Calculations on TiGeO4 in No. 109 with LAK (remark: doubtful: it includes the strain energy of another functional's geometry) yield a ΔH_mix relative to GeO2 (P42/mnm) and TiO2 (P42/mnm) of 40.02 meV per atom.